DFT results

At the PW91 level, an isolated sheet of AsSbSe2Te (remark: doubtful) shows an ionization potential of 5.50 eV.

According to DFT (PBE), an isolated sheet of ordered WS1.5Se0.5 (remark: doubtful) has an ionization potential of 5.32 eV.

According to DFT (PBE), an isolated sheet of ordered SiAs0.5P0.5 (+2% biaxial strain in its plane) (remark: doubtful) has an ionization potential of 5.62 eV.

At the DFT (LDA) level, a sheet of Bi4S3Te3 (+2% uniaxial strain in its plane, at right angles to a shortest lattice vector) (remark: doubtful) shows an ionization potential of 5.55 eV.

According to hybrid DFT (HSE06), an isolated sheet of Sn3Ge5S4Se4 (+1% biaxial strain in its plane) (remark: doubtful) has an ionization potential of 4.94 eV.

According to PBE0@PBE, an isolated sheet of PtSnSe4 (+1.2% uniaxial strain in its plane, at right angles to a shortest lattice vector) has an ionization potential of 6.41 eV.

At the DFT (r2SCAN) level, an isolated sheet of CoBr2 (on the lattice of CoCl2) shows an ionization potential of 6.21 eV.

According to BLYP, an isolated sheet of Si3H (+2% biaxial strain in its plane) has an ionization potential of 4.66 eV.